First-principles data

ωB97M-V//ωB97X-D3(BJ) (ωB97X-V for some structures) run on gas-phase ligand-exchange reaction ReCl₅ + BH₃ → ReHCl₄ + BH₂Cl (remark: not checked against measurements; strong spin-orbit coupling is left out) finished: ΔH_TS (T = 298 K, triplet, step 2/2, rel. to separated reactants) = -44.4 kJ/mol
ωB97M-V//ωB97X-D3(BJ) run on gas-phase silylation Rh(acac)(cod) + SiH₂Cl₂ → Rh(SiHCl₂)(cod) + Hacac, Hacac: acetylacetone (enol), acac: acetylacetonate, cod: 1,5-cyclooctadiene (remark: not checked against measurements) finished: singlet TS enthalpy at 298 K with respect to the isolated reactants (step 1 of 2) = 8.6 kJ/mol
ωB97M-V//ωB97X-D3(BJ) run on gas-phase ligand exchange TaH3Cp2 + AlH3 → TaH4Cp + AlH2Cp (remark: not checked against measurements; part of the path wasn't followed, so the barrier may be higher) finished: singlet TS enthalpy at 298 K with respect to the isolated reactants (step 1 of 2) = 37.1 kJ/mol
PW6B95-D3(BJ)//ωB97X-D3(BJ) (ωB97X-V for some structures) run on gas-phase ligand-exchange reaction RuHF₄ + AlH₃ → RuH₂F₃ + AlH₂F (remark: not checked against measurements; the saddle lies below the separated products; part of the path wasn't followed, so the barrier may be higher) finished: transition-state enthalpy at 298 K (relative to the separated reactants, quartet path) = -141.5 kJ/mol
PW6B95-D3(BJ)//ωB97X-D3(BJ) run on gas-phase reaction Ru(cyclo[CHCHCHCHN])(EtCp) + SiH(OSiH3)3 → RuH(cyclo[CHCHCHCHN]) + Si(OSiH3)3(cyclo[C(CH2CH3)CHCHCHCH]), second reactant: a molecular model of a hydride; surface modeled: silica (remark: not checked against measurements) finished: singlet TS enthalpy at 298 K with respect to the isolated reactants (step 1 of 2) = 75.8 kJ/mol
ωB97M-V//ωB97X-D3(BJ) run on gas-phase silylation Rh(hfac)(CO)2 + SiHCl3 → Rh(SiCl3)(CO)2 + Hhfac, Hhfac: hexafluoroacetylacetone (enol), hfac: hexafluoroacetylacetonate (remark: not checked against measurements) finished: singlet TS enthalpy at 298 K with respect to the isolated reactants (step 1 of 2) = 56.1 kJ/mol
PW6B95-D3(BJ)//ωB97X-D3(BJ) run on the gas-phase addition Ta((CH3)3CN)(N(CH3)2)3 + BCl3 → Ta(BCl2NC(CH3)3)(N(CH3)2)3Cl (remark: not checked against measurements; a lower saddle may exist) finished: singlet TS enthalpy at 298 K with respect to the isolated reactants (step 2 of 2) = -123.6 kJ/mol
PW6B95-D3(BJ)//ωB97X-D3(BJ) run on gas-phase reaction MoH2Cp2 + Si(OCH3)(OSiH3)3 → MoH(OSi(OSiH3)3)Cp2 + CH4, second reactant: a molecular model of a methoxy group; surface modeled: silica (remark: not checked against measurements) finished: singlet TS enthalpy at 298 K with respect to the isolated reactants (step 2 of 2) = 65.1 kJ/mol
r²SCAN-D4//ωB97X-D3(BJ) run on gas-phase ligand exchange NiCp(NO) + Al(CH3)3 → Ni(CH3)(NO) + Al(CH3)2Cp (remark: not checked against measurements; spin-contaminated) finished: singlet TS enthalpy at 298 K with respect to the isolated reactants (step 1 of 2) = 11.4 kJ/mol
PBE0-D3(BJ)//ωB97X-D3(BJ) run on bimolecular oxidative-addition reaction between W(CO)₅(g) and HBr(g) producing WHBr(CO)₅(g) (remark: the same calculation in ωB97M-V missed its lab check on activation energies; part of the path wasn't followed, so the barrier may be higher) finished: singlet TS enthalpy at 298 K with respect to the isolated reactants (step 2 of 2) = -57.9 kJ/mol
r²SCAN-D4//ωB97X-D3(BJ) run on gas-phase ligand exchange Ru(acac)2(CO)2 + Al(CH3)2Cl → Ru(acac)Cl(CO)2 + Al(acac)(CH3)2, acac: acetylacetonate (remark: not checked against measurements) finished: singlet TS enthalpy at 298 K with respect to the isolated reactants (step 2 of 2) = -75.4 kJ/mol
r²SCAN-D4//ωB97X-D3(BJ) run on gas-phase ligand exchange Rh(acac)(cod) + AlI3 → Rh(cod)I + Al(acac)I2, acac: acetylacetonate, cod: 1,5-cyclooctadiene (remark: not checked against measurements; a far lower saddle may exist) finished: singlet TS enthalpy at 298 K with respect to the isolated reactants (step 1 of 2) = -28.7 kJ/mol